Computed values

the surface reaction SiH₃SiH₂SiH₂(ad) → SiH₃SiH₂(ad) + SiH₂(ad) on Si-terminated MoSi₂(10-11) (hexagonal phase) was studied in r²SCAN+rVV10//rev-vdW-DF2 (remark: the same calculation in rev-vdW-DF2 missed its lab check; a bond is so stretched that an adsorbate may be little more than its pieces; the saddle has no imaginary mode on a rigid slab; a lower path, on which other bonds change too, may exist; the barrier may be far too high, as the path may not begin at the reactant's lowest pose), where its activation barrier from the adsorbed reactant equals 0.64 eV. Within RPBE//rev-vdW-DF2, the reaction NH3* → NH2* + H* on Ru(0001) precovered with 11.8 O per nm² (1.02 nm² cell) is found to have an activation barrier from the adsorbed reactant of 2.03 eV, a reverse activation barrier from the separately adsorbed products of 0.49 eV and an energy of the transition state less that on the clean surface, both relative to the gas of 0.24 eV. Within rev-vdW-DF2, Ta(NH₃)Br₂* → TaBr₂* + NH₃* on TaN(10-11) (ε phase, N-term.) (remark: this method missed its lab check) is found to have an activation barrier from the adsorbed reactant of 0.59 eV. Within rev-vdW-DF2, splitting of CH₃NH* into co-products CH₃* and NH* on the (111) face of rhodium (remark: this method missed its lab check) is found to have an activation barrier from the adsorbed reactant of 1.44 eV. the reaction cyclo[C(CHCH2)CHCHCHCH]* → cyclo[C(CHCH2)CCHCHCH]* + H* on Si-terminated IrSi(011) (axes b < a < c) was studied in RPBE//rev-vdW-DF2, where its activation barrier from the adsorbed reactant equals 1.03 eV. AlH(CH₃)Cl(a) → Al(CH₃)Cl(a) + H(a) on the Al-terminated (110) face of Al₃Ta was studied in optB88-vdW//rev-vdW-DF2 (remark: the same calculation in rev-vdW-DF2 missed its lab check; the top lies below the separated reactants or products), where its activation barrier from the adsorbed reactant equals 0.48 eV and its energy of the transition state relative to the gas-phase reactant equals -1.49 eV. Within optB88-vdW//rev-vdW-DF2, the reaction CH3C(O)2CHC(CH3)O* → CH3C(CH)O* + CH3C(O)O* on Mo(321) (remark: the same calculation in rev-vdW-DF2 missed its lab check) is found to have an activation barrier from the adsorbed reactant of 0.58 eV. Within optB88-vdW//rev-vdW-DF2, the elementary step SiO* → O* + Si* on the Si-terminated NbSi₂(10-12) slab (remark: the same calculation in rev-vdW-DF2 missed its lab check; the surface itself rearranges) is found to have an activation barrier from the adsorbed reactant of 0.26 eV and an energy of the transition state relative to the gas-phase reactant of -2.39 eV. Al(CH₃CH(CH₂)CH₃)Br₂* → AlBr₂* + CH₃CH(CH₂)CH₃* on Al₃Sc(111) (mixed Al/Sc termination) was studied in optB88-vdW//rev-vdW-DF2 (remark: the same calculation in rev-vdW-DF2 missed its lab check), where its activation barrier from the adsorbed reactant equals 1.08 eV and its energy of the transition state relative to the gas-phase reactant equals -1.12 eV. Within r²SCAN+rVV10//rev-vdW-DF2, the elementary step SiH₃SiH₂(ad) → SiH₃(ad) + SiH₂(ad) on TiSi(210) terminated by Si atoms (axis order b < c < a) (remark: the same calculation in rev-vdW-DF2 missed its lab check) is found to have an activation barrier from the adsorbed reactant of 1.00 eV. Within r²SCAN+rVV10//rev-vdW-DF2, the reaction cyclo[CCCHCHCH]* → CCHCHCHC* on Si/Ti-terminated C54-TiSi2(131) (axes a < b < c) (remark: the same calculation in rev-vdW-DF2 missed its lab check) is found to have an activation barrier from the adsorbed reactant of 1.65 eV. Within rev-vdW-DF2, WCl₂* → WCl* + Cl* on the Si-terminated tetragonal WSi₂(112) surface (remark: this method missed its lab check) is found to have an activation barrier from the adsorbed reactant of 0.02 eV. splitting of molecularly adsorbed N₂ into 2 N adatoms on Ni/Si-terminated NiSi(111) was studied in optB88-vdW//rev-vdW-DF2 (remark: the same calculation in rev-vdW-DF2 missed its lab check), where its activation barrier from the adsorbed reactant equals 1.00 eV and its energy of the transition state relative to the gas-phase reactant equals 0.76 eV. CHC* dissociation to C2* + H* on the (110) face of the γ phase of TiAl, Al-terminated was studied in r²SCAN+rVV10//rev-vdW-DF2 (remark: the same calculation in rev-vdW-DF2 missed its lab check; the slab's lower magnetic state isn't used), where its activation barrier from the adsorbed reactant equals 1.41 eV. Within rev-vdW-DF2, Ni(CH₂CHCH₂)₂(a) → Ni(CH₂CHCH₂)(CH₂CCH₂)(a) + H(a) on the Si-terminated (111) face of NiSi₂ (remark: this method missed its lab check; the barrier may be too low, as DFT didn't follow the whole path) is found to have an activation barrier from the adsorbed reactant of 1.43 eV and an energy of the transition state relative to the gas-phase reactant of -1.47 eV. the reaction BOCH(CH2N(CH3)2)(CH3)* → dmap* + B* on Cu(111) (dmap: 1-dimethylamino-2-propoxide) was studied in RPBE//rev-vdW-DF2, where its activation barrier from the adsorbed reactant equals 3.06 eV.